(2×1) Si(001) with H termination everywhere else, band of the bend of SiH bonded to three Si (4 modes per cell) at the reacting site after the step Cl* + H* → HCl(g) (with one atom from each of two neighbouring top atoms that aren't dimerised (SiH-Cl and SiH-H); each site atom also has an outer H), in-plane cell area of 2.4 nm² / PBEsol (remark: not checked against measurements; the product may have lower forms; rough, from few k-points) / sum of the two in-plane components of the infrared intensity per cell: 1200 km/mol
Si-terminated TaSi2(10-12) with one Ta atom 1.2 Å below the surface replaced by S, off-site relaxation of S / rev-vdW-DF2 (remark: metastable, as the impurity lies lower away from the site) / height of S relative to the top atomic plane of the clean surface: 0.17 Å / shift of S from its lattice site: 1.95 Å / closest sulfur–silicon contact distance: 2.25 Å / closest sulfur–tantalum contact distance: 2.58 Å / Bader charge on S: -0.92 e / largest host-lattice atomic displacement u_max: 1.14 Å
decomposition Rh(CH2CHCH2)2* → Rh(CH2CHCH2)(CH2CHCH)* + H* over MnP-structured RhSi (011), Si termination, axes b < a < c / r²SCAN+rVV10//rev-vdW-DF2 (remark: this method puts whole depositions too far uphill) / ΔE of reaction with adsorbates at infinite separation: -0.11 eV
zero-bias junction of w-AlN(0001) with C-terminated TiC(111) on both sides, 8 cation planes thick, rock-salt TiC strained to fit the film, abrupt single-domain model, at the interface that the polarization points toward / r²SCAN+rVV10 (remark: not checked against measurements) / height of the first electrode layer above the film's outermost cations: 1.99 Å / buckling Δz of the first electrode plane: 0.00 Å / QTAIM charge per unit area on the closer half of the electrode: -8.04 e/nm² / mean QTAIM charge of the outermost N atoms in the film: -2.38 e / greatest out-of-plane protrusion of the film's N atoms past its interfacial cation layer: -0.63 Å
wurtzite gallium(III) nitride (No. 186), substitutional palladium impurity at the gallium site, μ_tot(q = +1) = 2 μB, μ_tot(q = 0) = 3 μB / r²SCAN (remark: such values missed their lab check) / structural relaxation energy of the q = +1 state from the atomic positions of the q = 0 state: 0.34 eV / S (q = +1, from the q = 0 geometry): 6.8 / effective phonon frequency ħΩ for charge state +1 in the +1/0 configuration coordinate diagram: 38 meV / structural relaxation energy of the q = 0 state from the atomic positions of the q = +1 state: 0.42 eV / S (q = 0, from the q = +1 geometry): 8.2 / effective phonon frequency ħΩ for charge state 0 in the +1/0 configuration coordinate diagram: 41 meV
adsorbed CH3CH2CH2CH3 on Si-terminated NbSi2(10-12) / rev-vdW-DF2 / adsorption zero-point energy difference, adsorbed minus free state: 0 eV / Bader charge on the adsorbate (net): -0.06 e / adsorption-induced work function shift Δφ for a surface area of 1.53 nm² per adsorbate: -0.10 eV / upper end of the adsorbate's harmonic vibrational spectrum: 2996 1/cm
CHNH* dissociation into CH* and NH* on Mo(110) / harmonic transition-state theory on optB88-vdW//rev-vdW-DF2 (remark: the same calculation in rev-vdW-DF2 missed its lab check on barriers) / log10 of the rate constant of the forward reaction in s⁻¹ at 200 °C: 6.8 / log10 of the rate constant of the forward reaction in s⁻¹ at 300 °C: 7.9 / log10 of the rate constant of the forward reaction in s⁻¹ at 400 °C: 8.7 / common logarithm of the rate constant of the back reaction in s⁻¹ per site, at 300 °C and unit coverages: -3.0
Zn interstitial in a-CaMgSi2O6, charge state q = 0, lowest-energy site per supercell, averaged over supercells / HSE06 on r²SCAN geometries (remark: not checked against measurements; a learned potential made the glass) / solution energy relative to a free Zn atom: 0.90 eV
Al3Sc (Pm-3m), randomly placed interstitial H atoms, 12.0 per 100 lattice sites, begun on the site that a DFT search chose / PBEsol (remark: the interstitials may not be on their most stable site) / rms displacement u_rms of atoms from their lattice sites: 0.08 Å / largest principal strain against the perfect crystal at equal volume (in any cell, uncertain by up to 2 points): 0.3 % / average CN (interstitial–Al): 2.4 / average CN (interstitial–Sc): 2
rock-salt scandium monoantimonide, r2SCAN-relaxed structure / PBEsol + Boltzmann transport with a constant mean free path (remark: not checked against measurements; without dispersion, so weakly bound layers or chains may lie too far apart) / relative resistivity change in a transverse magnetic field (orbital effect, averaged over three axes, B times mean free path of 100 T nm): 1.1 % / relative resistivity change in a transverse magnetic field (orbital effect, averaged over three axes, B times mean free path of 1000 T nm): 60 % / longitudinal Lorentz-force magnetoresistance Δρ/ρ_0 (three-axis mean, B × mean free path = 100 T nm): 0.11 % / longitudinal Lorentz-force magnetoresistance Δρ/ρ_0 (three-axis mean, B × mean free path = 1000 T nm): 2.1 %
a-InZnO (In:Zn = 1:3), Zn atom (bonded to 4 O at 1.95 to 2.06 Å), pristine structure from quench run 2 / r²SCAN with semicore states (remark: such values missed their lab check; a learned potential made the glass) / ⁶⁷Zn NQCC (C_Q): 23.4 MHz
orthorhombic disilicon dinitride oxide (Si2N2O) (No. 36), substitutional aluminum impurity at the silicon site neighboring a hydrogen interstitial, charge 0, C1 symmetry, local vibrational mode: the 2nd highest of 2, mostly of atoms other than the defect's H, in a phonon gap / r²SCAN (remark: its lab check passed, but had no case like this; may lie within the host's longitudinal optical band) / ν_harm: 813 1/cm / mode wavenumber in the harmonic approximation (one N 1.03 Å from the defect's H labelled as ¹⁵N rather than ¹⁴N): 797 1/cm
RuO4 adsorbed on α-cristobalite SiO2(101) with 4.9 single silanols per nm², coverage 0.61 per nm², intact / r²SCAN+rVV10 / minimum H-bond length, surface O-H···O (H···acceptor distance): 2.13 Å / maximum change in Ru–O bond length upon adsorption: 0.008 Å
Hf–N bond cleavage in Hf(OH)3-NH2 (a cluster model of an oxidized hafnium nitride surface) by HF in aqueous solution, 3 additional explicit water molecules, 1 M etchant, pathway in which the metal first binds the incoming group / PBE0-D3(BJ)/SMD//B3LYP-D4 (remark: this method missed its lab check; the change with temperature is unreliable; the metal has fewer neighbors than in many solids, so may react far more easily than its film; the metal may hold too few waters; ωB97M-V's barriers on metals are below measured ones) / log₁₀(k_TST/s⁻¹) per bond (80 °C, [etchant] = 1 M): 4.7
elementary step RuCl(CO)3* + * → Ru(CO)3* + Cl* on Ru(0001) / optB88-vdW//rev-vdW-DF2 (remark: this method puts whole depositions too far uphill) / ΔE of reaction with adsorbates at infinite separation: -0.10 eV
NH3-assisted hydrolysis of the Ge–Si bond in the SiGe cluster model GeH2(SiH3)-SiH3 in aqueous solution, 3 extra explicit H2O, [etchant] = 1 M, direct route, no adduct / PBE0-D3(BJ)/SMD//B3LYP-D4 (remark: this method missed its lab check) / Gibbs free energy of the reactant complex relative to the separated reactants at 25 °C: 27.6 kJ mol⁻¹ / Gibbs free energy of the intermediate (bond cleaved, new group on the central atom) relative to the separated reactants at 25 °C: 137.3 kJ mol⁻¹ / Gibbs free energy of the second transition state (H transfer) relative to the separated reactants at 25 °C: 142.0 kJ mol⁻¹ / Gibbs free energy of the product complex relative to the separated reactants at 25 °C: 46.8 kJ mol⁻¹
bare (010) surface of NiSi (space group Pnma, b < a and b < c), Cl atom (in Cl3Ti; bonded to Ti, and to Si of the surface; one of 2 alike) of reacted TiCl4 (split into Cl3Ti (on Ni and Si) and Cl (on Si)), θ = 0.89 nm⁻² / RPBE ΔSCF on r²SCAN+rVV10 geometries (remark: not checked against measurements; the thin slab distorts; the surface is metastable, as it has a lower form; other products may be lower) / Cl 2p3/2 binding energy shift relative to Cl bonded to Ti in gas-phase TiCl4 (work function of the adsorbate-free surface added): -2.47 eV
F at an interstitial site in low-density amorphous InGaZnO4, ρ = 5.53 g cm⁻³, site of a twofold-coordinated fluoride anion at charge -1, F–Zn and F–In distances of 2.02 and 2.31 Å respectively, Fermi energy at the conduction band edge, with respect to ½F2 / HSE06 (remark: a learned potential made the glass; not checked against measurements; one site in one model) / formation energy at charge -1: -3.88 eV
5-fold site on the ScF3(100) surface, reaction Sc* + F* + Hacac(g) → Sc(acac)* + HF(g) at a top Sc atom (originally bonded to 5 F), surface area of 1.62 nm² per cell / rev-vdW-DF2//r²SCAN+rVV10 (remark: not checked against measurements) / ligand-uptake reaction energy: -0.73 eV
the reaction SiI2CH3* → CH3* + SiI2* on Si-terminated hexagonal MoSi2(10-11) / optB88-vdW//rev-vdW-DF2 (remark: not checked against measurements; the surface itself rearranges) / ΔE of reaction with adsorbates at infinite separation: -0.33 eV
α-Ga2O3 (R-3c), Na on Ga's site / DD-RSH-CAM / d_NN(Na–O) at q = +4: 2.04 Å / Na displacement from the ideal lattice site, charge state +4: 0.41 Å / d_NN(Na–O) at q = +3: 2.03 Å / Na displacement from the ideal lattice site, charge state +3: 0.23 Å / d_NN(Na–O) at q = +2: 2.04 Å / Na displacement from the ideal lattice site, charge state +2: 0.21 Å
aqueous cleavage of the Si-O bond of Si(CH2SiH3)(OH)2-OSiH3 (a cluster model of a low-k film or a silane's monolayer) by HF, associative pathway, 3 additional explicit waters, etchant concentration 1 mol/L / ωB97M-V/SMD//B3LYP-D4 (remark: this method missed its lab check) / electronic energy change from the isolated reactants to the product complex: -48.3 kJ mol⁻¹
the gas-phase reaction Ru(Me-amd)2(CO)2 + H2 → RuH(Me-amd)(CO)2 + HMe-amd, Me-amd: N,N'-dimethylacetamidinato / CCSD(T)//PBE0-D3(BJ) (remark: not checked against measurements) / molar enthalpy of reaction, Δ_rH_m, at 298 K: 61.6 kJ mol⁻¹
a free-standing (001) film of 2 cation layers cut from polar orthorhombic (Pca21) HfO2, polar axis c, 1×2 cell, with 1 × (O²⁻ added on the positive face and O²⁻ taken off on the negative face) per 52 Å² cell, faces named by its polarization as cut / r²SCAN+rVV10 (remark: not checked against measurements; the film left that phase as it relaxed, and what it became depends on the search) / average bond distance in metal layer 1 counting from the positively polarised surface: 2.044 Å / average bond distance in metal layer 2 counting from the positively polarised surface: 2.044 Å